{"compound": "tetragonal Mg3TiNi4 (110)", "space_group": "P4/mmm", "system": "d_slab = 8.4 Å", "method": "PET-OMat-S (machine-learned potential)", "surface energy γ [J/m²]": 1.35}
{"compound": "LaSnSe", "space_group": "P4/nmm", "system": "(100) surface, 12.5 Å film", "method": "BEEF-vdW", "remark": "doubtful: it includes the strain energy of another functional's geometry", "surface energy γ [J/m²]": 0.86}
{"compound": "monoclinic CdSnAsSb (010)", "space_group": "Cc", "system": "d_slab = 9.0 Å", "method": "r²SCAN+D3(BJ)-ATM", "surface energy γ [J/m²]": 0.57}
{"compound": "Ba4GaO", "space_group": "Pmn21", "system": "(100) surface, 10.6 Å film", "method": "HSE06", "remark": "doubtful: it includes the strain energy of another functional's geometry", "surface energy γ [J/m²]": 0.26}
{"compound": "tetragonal HfZrO4 (HZO)", "space_group": "I4_1/amd", "system": "(110) surface plane, d_slab = 3.6 Å", "method": "HSE06", "surface energy γ [J/m²]": 0.98}
{"compound": "stannite Cu2HgGeTe4", "space_group": "I-42m", "system": "(100) surface, 15.3 Å film", "method": "LDA", "remark": "doubtful: it includes the strain energy of another functional's geometry", "surface energy γ [J/m²]": 0.65}
{"compound": "monoclinic VNi2Ge (010)", "space_group": "P2_1/m", "system": "d_slab = 5.7 Å", "method": "r²SCAN", "surface energy γ [J/m²]": 1.93}
{"compound": "half-Heusler NaCdAs (110)", "system": "d_slab = 4.6 Å", "method": "HSE06", "remark": "doubtful: it includes the strain energy of another functional's geometry", "surface energy γ [J/m²]": 0.29}
{"compound": "tetragonal CuAl2AsSe2 (100)", "space_group": "I-4m2", "system": "d_slab = 7.9 Å", "method": "PBEsol+D3(BJ)", "remark": "doubtful: it includes the strain energy of another functional's geometry", "surface energy γ [J/m²]": 0.93}
{"compound": "NbRh", "space_group": "Pmma", "system": "(100) surface, 13.6 Å film", "method": "PBEsol", "surface energy γ [J/m²]": 2.46}
{"compound": "tetragonal B2NP (100)", "space_group": "P-4m2", "system": "d_slab = 13.0 Å", "method": "r²SCAN", "surface energy γ [J/m²]": 1.13}
{"compound": "hexagonal Pt2Te (0001)", "space_group": "P6_3/mmc", "system": "d_slab = 13.0 Å", "method": "PBEsol", "surface energy γ [J/m²]": 2.10}